Calculated properties

At the DFT (PBE) level, K₂NiO₂ (space group I4/mmm) shows a calculated E_gap of 0.89 eV.
At the HSE06+D3(BJ)-ATM level, InSc₃O₆ (space group R3) shows a calculated E_gap of 5.66 eV.
At the DFT-LDA level, the (101̄0) surface of magnesium monosulfide (MgS) (space group P6₃mc) (3.4 Å slab) shows a calculated E_gap of 3.43 eV.
According to HSEsol, a 2D sheet of SnPtSe₄ (space group C2/m) (1 monolayer) has a calculated E_gap of 1.48 eV.